Formula; System; Functional; Remark; Result
amorphous In-Ga-Zn oxide (In:Ga:Zn = 2:1:1); "Ga atom (neighbours O at 1.83, 1.88 and 1.89 Å; H at 1.71 Å; nearest metal Zn at 2.63 Å; 1.71 Å from the defect) at an O vacancy holding two H (charge +2; as one H on metal and a hydroxyl; the missing O was bonded to 1 In, 1 Ga and 1 Zn; nearest metals Ga at 1.8 Å, Zn at 2.1 Å, In at 2.1 Å, Ga at 3.0 Å and Zn at 3.6 Å)"; LAK ΔSCF on r2SCAN geometries; "not checked against measurements; a learned potential made the glass; includes a lasting rearrangement of the glass; without the cell's charged background, about 0.2 eV higher per unit of positive charge"; Ga 2p core-level binding energy shift relative to the Ga average in the defect-free film 0.44 eV
bare Ru(0001); "reaction Ru(PhEt)(Et-chd) → Ru(PhEt)* + Et-chd* (Ru(PhEt)(Et-chd) = (1-ethyl-1,4-cyclohexadiene)(ethylbenzene)ruthenium) at a full inhibitor layer of bis(dimethylamino)dimethylsilane (bound by SiMe2(NMe2)2 → SiC6H17N2* + ½ H2; 1.9 per nm²), 1.57 nm² cell, gas at 10 Pa"; transition-state theory on rev-vdW-DF2//r2SCAN+rVV10; "not checked against measurements; a by-product's leaving isn't counted; a higher saddle may lie on the way; a spectator ligand has slipped on or left its metal; from a constrained structure, not a true saddle; the inhibitors move aside, over an unknown barrier; with estimated vibrations"; "log10 of net reaction events per site per second at 150 °C, disregarding competing reactions -33.2; log10 of net reaction events per site per second at 250 °C, disregarding competing reactions -26.9; log10 of net reaction events per site per second at 350 °C, disregarding competing reactions -22.6"
aqueous cleavage of the Si-O bond of SiF3-OSO2OH (a cluster model of SiO2 in sulfuric acid) by acid hydrolysis with H3O⁺; 3 further explicit waters, etchant at 1 mol/L, associative path; ωB97M-V/SMD//B3LYP-D4; "this method missed its lab check; the change with temperature is unreliable; a lower path may exist; probably too high, as the hydronium must stay beside the bond"; "Gibbs free energy barrier at 80 °C (largest rise from the reactants or any preceding minimum) 29.5 kJ/mol; log10(k_Eyring/s⁻¹) per bond at 80 °C with 1 mol/L etchant 8.5; Gibbs free energy barrier at 160 °C (largest rise from the reactants or any preceding minimum) 47.2 kJ/mol; log10(k_Eyring/s⁻¹) per bond at 160 °C with 1 mol/L etchant 7.3"
additional N atom in a-Ti37Al27C36; in one cell, at the highest saddle of the easiest endless path, with nearby atoms Al 1.84, Ti 2.01, Al 2.08, Ti 2.47 Å away, without zero-point energy; PBEsol on rescaled r2SCAN geometries; "not checked against measurements; the glass itself settled at a site, which makes this unsure; for H in metallic glasses such barriers are mostly above the measured ones; a learned potential made the glass"; diffusion activation energy E_D 2.06 eV